Crystal	Symmetry	Functional	Result
ordered Cs0.5Rb0.5Al3O2N2	C222	r²SCAN+rVV10	energy of formation -2.10 eV/atom
KCa3CeV3O13	P-1	r²SCAN+U	density 3.74 g/cm³; energy above competing phases 25 meV/atom